Computed values

Task: estimate the r²SCAN result for Mg at a Σ3(110) twist GB in bcc Mo (Mo-site substitution at the loosest site, GB area per solute 0.84 nm²) (remark: this method missed its lab check).
Answer: segregation energy from a substitutional site in bulk Mo (negative if bound) 0.13 eV